DFT results

compound  space group  case  theory  result
Ba3LaCrO6  R-3c  -  PBE+U  largest on-site spin moment 2.930 Bohr magnetons
GeSiP2  Cm  ε_biax = +4.5% in the (010) plane  SCAN  DOS near EF (about ±0.2 eV) 0.199 states/eV per atom; mean carrier speed at the Fermi energy 12.45 10⁵ m/s
Na2CO3  C2/m  uniaxial [001] strain of +1%  HSE06@PBE  computed lowest direct band-gap energy E_dir 5.909 eV
Mg3S2Se  I-4m2  -  PET-MAD-S 1.6 (machine-learned potential)  shear modulus (VRH average) 19.63 GPa; modulus of elasticity (Hill average) 52.54 GPa; stiffness matrix element C11 87.15 GPa; stiffness matrix element C12 28.43 GPa; stiffness matrix element C13 46.85 GPa; stiffness matrix element C33 67.97 GPa